{"formula": "NaCa2Ge3O8(OH)", "sg": "#2", "xc": "r2SCAN", "shear modulus [GPa]": 39, "Young's modulus [GPa]": 101}